When Zn4CuS4F (P213, no. 198) is calculated with r²SCAN, the shear modulus is 22 GPa and the Young's modulus (Y) is 60 GPa.

We ran r²SCAN on PtRh2Os (I4/mmm, no. 139) and found that its shear modulus is 186 GPa and its Young's modulus (Y) is 467 GPa.

When Al16Nd15O48 (R32, no. 155) is calculated with r²SCAN, the shear modulus is 110 GPa and the Young's modulus (Y) is 279 GPa.

We ran r2SCAN+U on FeTlO3 (Pnma, no. 62) and found that its shear modulus is 72 GPa and its Young's modulus (Y) is 192 GPa.

When V2Bi24O41 (C2, no. 5) is calculated with r²SCAN, the shear modulus is 28 GPa and the Young's modulus (Y) is 72 GPa.

We ran r²SCAN on ordered Mg0.25Cd0.75Pd (I4/mmm, no. 139) and found that its shear modulus is 47 GPa and its Young's modulus (Y) is 124 GPa.

We ran r2SCAN+rVV10 on Cu2Pd12Hf2I3 (P-4m2, no. 115) and found that its shear modulus is 28 GPa and its Young's modulus (Y) is 77 GPa.

We ran r2SCAN+rVV10 on Pa3CsO2N4 (P-3m1, no. 164) and found that its shear modulus is 56 GPa and its Young's modulus (Y) is 147 GPa.

When copper(I) hexafluoroarsenate (R-3, no. 148) is calculated with r²SCAN, the shear modulus is 11 GPa and the Young's modulus (Y) is 26 GPa.

We ran r²SCAN on VTaO5 (Pnma, no. 62) and found that its shear modulus is 48 GPa and its Young's modulus (Y) is 127 GPa.

We ran r²SCAN on CuFe3Sr2As4 (P42/mcm, no. 132) and found that its shear modulus is 30 GPa and its Young's modulus (Y) is 78 GPa.

We ran r²SCAN on GaAgGe2O6 (C2/c, no. 15) and found that its shear modulus is 52 GPa and its Young's modulus (Y) is 138 GPa.

When Ba2NiO3 (Immm) is calculated with r²SCAN, the shear modulus is 47 GPa and the Young's modulus (Y) is 122 GPa.

We ran r²SCAN on PtCoP (P4/nmm, no. 129) and found that its shear modulus is 56 GPa and its Young's modulus (Y) is 155 GPa.

We ran r2SCAN+rVV10 on AlRh2Ni2Na2Si3 (P4mm, no. 99) and found that its shear modulus is 40 GPa and its Young's modulus (Y) is 102 GPa.

We ran r²SCAN on Th7Co4Ge2Si7 (P21/m) and found that its shear modulus is 62 GPa and its Young's modulus (Y) is 157 GPa.